Computed values

InGaZnO4 with an amorphous structure, O atom (bonded to 2 Ga and 1 Zn; to 1 In, 2 Ga and 1 Zn without the defect; 2.67 Å from the defect) at an O vacancy (charge +2; the missing O was bonded to 2 Ga and 1 Zn; nearest metals Ga at 2.3 Å, Zn at 2.6 Å, Ga at 3.0 Å, Ga at 3.4 Å and Zn at 3.4 Å) by LAK on r2SCAN geometries (remark: such values missed their lab check; a learned potential made the glass) => quadrupole coupling C_Q of ¹⁷O 4.74 MHz